Simulation summary

Within r2SCAN+rVV10, the reaction MoCl5 → MoCl4* + Cl* at a full inhibitor layer of butylphosphonic acid (bound by BuPO3H2 + OH* → PC4H10O3* + H2O; 5.4 per nm²), less one molecule per cell, on a-Al2O3 (7.2 OH/nm²) (1.11 nm² supercell) (remark: an unconfirmed saddle; one patch of a glass that a learned potential made; the reference layer relaxed to a lower form; the slab has a lower form) is found to have a transition-state Bader charge of the reacting Al atom of 2.57 e, a transition-state Bader charge of the reacting O atom of -1.21 e, a transition-state Bader charge of the reacting Mo atom of 2.28 e and a transition-state Bader charge of the reacting Cl atom of -0.76 e.